DFT results

Calculations on Zr2SiGe (space group Pmc21) (1 + 1 superlattice) with r2SCAN yield an average nearest-neighbor distance around Ge (CN = 9) of 2.758 Å.